DFT results

According to rev-vdW-DF2, the reaction SiN(CH3)2* + H* → HN(CH3)2* + Si* on Ru/Si-terminated CsCl-type RuSi(110) (remark: the saddle is only one stage's, and another may be higher; DFT didn't follow the whole path) has a TS N···Si distance (bond cleavage) of 1.85 Å, a d_TS(N-H), forming bond of 1.46 Å, a magnitude of the imaginary frequency at the transition state in the rigid-slab approximation of 1131 cm-1, a net QTAIM charge on the adsorbate in the transition state of 0.28 e and a zero-point vibrational energy correction to the forward reaction barrier of -0.05 eV.

According to rev-vdW-DF2, the reaction SiI2N(C(CH3)(NCH(CH3)2))(CH(CH3)2)* → iPr-amd* + SiI2* on Si-terminated CoSi2(111) (iPr-amd: N,N'-diisopropylacetamidinate) has a TS N···Si distance (bond cleavage) of 2.38 Å, a magnitude of the imaginary frequency at the transition state in the rigid-slab approximation of 101 cm-1, a net QTAIM charge on the adsorbate in the transition state of -0.47 e and a zero-point vibrational energy correction to the forward reaction barrier of -0.04 eV.

According to rev-vdW-DF2, SiFN(CH3)2(ads) → N(CH3)2(ads) + SiF(ads) on TaSi2(10-12) with Si termination has a TS N···Si distance (bond cleavage) of 2.52 Å, a magnitude of the imaginary frequency at the transition state in the rigid-slab approximation of 98 cm-1, a net QTAIM charge on the adsorbate in the transition state of -0.82 e and a zero-point vibrational energy correction to the forward reaction barrier of -0.04 eV.

According to rev-vdW-DF2, the dissociation of adsorbed SiHN(CH3)2 into adsorbed N(CH3)2 and SiH on Si-terminated C49 TiSi2(021) (lattice parameters a < c < b) has a TS N···Si distance (bond cleavage) of 2.36 Å, a magnitude of the imaginary frequency at the transition state in the rigid-slab approximation of 127 cm-1, a net QTAIM charge on the adsorbate in the transition state of -0.73 e and a zero-point vibrational energy correction to the forward reaction barrier of -0.04 eV.

At the rev-vdW-DF2 level, *SiHN(C(CH3)(NCH3))(CH3) → *Me-amd + *SiH over Ru(10-15) (Me-amd: N,N'-dimethylacetamidinate) (remark: a lower path, on which other bonds change too, may exist) shows a TS N···Si distance (bond cleavage) of 2.59 Å, a magnitude of the imaginary frequency at the transition state in the rigid-slab approximation of 281 cm-1, a net QTAIM charge on the adsorbate in the transition state of -0.34 e and a zero-point vibrational energy correction to the forward reaction barrier of -0.06 eV.

According to rev-vdW-DF2, the surface reaction SiH2N(CH3)2_ads → N(CH3)2_ads + SiH2_ads on tetragonal MoSi2(112), Si termination has a TS N···Si distance (bond cleavage) of 2.41 Å, a magnitude of the imaginary frequency at the transition state in the rigid-slab approximation of 86 cm-1, a net QTAIM charge on the adsorbate in the transition state of -0.45 e and a zero-point vibrational energy correction to the forward reaction barrier of -0.04 eV.

According to rev-vdW-DF2, SiH3N(CH3)2* → N(CH3)2* + SiH3* on the Si-terminated TiSi(210) surface (b < c < a) has a TS N···Si distance (bond cleavage) of 2.41 Å, a magnitude of the imaginary frequency at the transition state in the rigid-slab approximation of 232 cm-1, a net QTAIM charge on the adsorbate in the transition state of -0.81 e and a zero-point vibrational energy correction to the forward reaction barrier of -0.07 eV.

At the rev-vdW-DF2 level, SiCl2N(C(CH3)(NCH3))(CH3)* → Me-amd* + SiCl2* on Si-terminated RhSi(011) (MnP-type, b < a < c) (Me-amd: N,N'-dimethylacetamidinate) shows a TS N···Si distance (bond cleavage) of 2.20 Å, a magnitude of the imaginary frequency at the transition state in the rigid-slab approximation of 117 cm-1, a net QTAIM charge on the adsorbate in the transition state of -0.38 e and a zero-point vibrational energy correction to the forward reaction barrier of -0.03 eV.

At the rev-vdW-DF2 level, the reaction cyclo[C(CH3)N(CH3)SiHN(CH3)]* → SiHN(C(CH3)(NCH3))(CH3)* on Ir(111) shows a TS N···Si distance (bond cleavage) of 2.33 Å, a magnitude of the imaginary frequency at the transition state in the rigid-slab approximation of 293 cm-1, a net QTAIM charge on the adsorbate in the transition state of 0.66 e and a zero-point vibrational energy correction to the forward reaction barrier of -0.05 eV.

At the rev-vdW-DF2 level, the SiClN(CH3)2* → N(CH3)2* + SiCl* step on the Si-terminated IrSi(011) surface, indexed with b < a < c shows a TS N···Si distance (bond cleavage) of 2.68 Å, a magnitude of the imaginary frequency at the transition state in the rigid-slab approximation of 143 cm-1, a net QTAIM charge on the adsorbate in the transition state of 0.11 e and a zero-point vibrational energy correction to the forward reaction barrier of -0.05 eV.

According to rev-vdW-DF2, the reaction SiHN(CH3)2* → N(CH3)2* + SiH* on Si-terminated Mo5Si3(110) has a TS N···Si distance (bond cleavage) of 2.54 Å, a magnitude of the imaginary frequency at the transition state in the rigid-slab approximation of 172 cm-1, a net QTAIM charge on the adsorbate in the transition state of -0.59 e and a zero-point vibrational energy correction to the forward reaction barrier of -0.05 eV.

At the rev-vdW-DF2 level, the reaction SiCl3N(CH3)2* → N(CH3)2* + SiCl3* on Ni-terminated δ-Ni2Si(100) (axes b < a < c) (remark: DFT didn't follow the whole path) shows a TS N···Si distance (bond cleavage) of 2.39 Å, a magnitude of the imaginary frequency at the transition state in the rigid-slab approximation of 252 cm-1, a net QTAIM charge on the adsorbate in the transition state of -0.41 e and a zero-point vibrational energy correction to the forward reaction barrier of -0.09 eV.

According to rev-vdW-DF2, the reaction SiHN(C(CH3)(NCH3))(CH3)* → Me-amd* + SiH* on Sc/Si-terminated ScSi(010) (axes c < a < b) (Me-amd: N,N'-dimethylacetamidinate) (remark: the program warned about an electronic state) has a TS N···Si distance (bond cleavage) of 2.27 Å, a magnitude of the imaginary frequency at the transition state in the rigid-slab approximation of 115 cm-1, a net QTAIM charge on the adsorbate in the transition state of -1.15 e and a zero-point vibrational energy correction to the forward reaction barrier of -0.03 eV.